Q: What does r²SCAN+rVV10 give for the reaction O-Ti(C5Me5)(OMe)2* + H2O → O-Ti(C5Me5)(OH)(OMe)* + MeOH (co-reactant's ligand exchange; following O-H* + Ti(C5Me5)(OMe)3 → O-Ti(C5Me5)(OMe)2* + MeOH; the grafted Ti is bonded to one O of the surface) on hydroxylated anatase TiO2(001) with 4.7 terminal OH/nm² (1.28 nm² cell)?
A: The Bader partial charge of the reacting titanium atom at the transition state is 2.12 e and the Bader partial charge of the reacting hydrogen atom at the transition state is 0.64 e.